{"formula": "O-deficient, Mg-doped monoclinic HfO₂ (P21/c), 3.12% of cation sites holding Mg and 1.56% of O sites empty for charge neutrality", "case": "Hf₃₁MgO₆₃ SQS supercell, one configuration, matched to the polar phase's (111) plane at -2% biaxial strain, own lowest-energy orientation", "xc": "r2SCAN+rVV10", "remark": "the monoclinic phase is strongly distorted", "average Born effective charge of Mg [e]": 2.25, "average Born effective charge of Hf [e]": 5.13, "average Born effective charge of O [e]": -2.56}